DFT results

HSE06-D3(BJ)//r2SCAN+rVV10 with a ωB97M-V cluster correction gives the etch step (*O)2SiCl2 + HCl(g) + H2O(g) → (*O)SiCl3 + *OH + H2O(g) (HCl breaking the Si-O back bond, with H2O as the proton's relay; once the site has reacted with 1 HCl) on (101) face of low cristobalite (SiO₂) bearing 4.9 Cl atoms per nm² (1.63 nm² surface cell) (remark: r2SCAN+rVV10 missed its lab check on barriers) an Ea (from the adsorbed state) of 1.70 eV, a transition-state energy minus the sum of the isolated reactant energies of 1.16 eV, a reverse activation energy relative to the adsorbed products of 0.83 eV and an overall energy barrier (largest increase from any state to a subsequent one, including desorption) of 1.70 eV.